DFT results

formula  symmetry  system  theory  volume per atom [Å^3/atom]
Cs$_{2}$TlCl$_{3}$  Immm  (001) in-plane biaxial strain of +0.75%  PBEsol  37.9